ordered Ga0.625Al0.375P (R3m) by DFT-LDA (remark: doubtful: it includes the strain energy of another functional's geometry) -> formation energy per atom -0.48 eV/atom
HfRhNiSn (F-43m) by HISS -> calculated band gap 0.00 eV
VH (vanadium monohydride) (Cccm) by r²SCAN -> ρ 5.495 g/cm^3, mean nearest-neighbour (NN) spacing 1.761 Å, a 3.177 Å, b-axis lattice constant 4.404 Å, c 4.489 Å, average of the 4 shortest interatomic distances from the V site 1.761 Å [experiment: VH (phase not stated): density = 5.4 g/cm³]
NbTaV (Imma) by GGA-PBEsol -> cell volume per atom 16.6 Å³ per atom
WSeTe (P-3m1) by rVV10 -> ρ 8.992 g/cm^3, mean nearest-neighbour (NN) spacing 2.686 Å, a 3.487 Å, c 13.69 Å, average of the 6 shortest interatomic distances from the W site 2.686 Å
Mg2HfIn (P4/mmm) by GGA-PBEsol -> calculated band gap 0.00 eV
Hf5Co3 (P4/mmm) by SevenNet-0 (machine-learned potential) -> c44 20.15 GPa, Poisson's ratio (Hill) 0.425, longitudinal sound speed in the polycrystalline material 3.577 km/s, shear sound speed (polycrystalline) 1.295 km/s, Θ_D (elastic) 168.9 K
BeZn4Se2Te3 (Cm) by PBEsol+U -> calculated smallest valence-to-conduction band gap at the same k-point 1.383 eV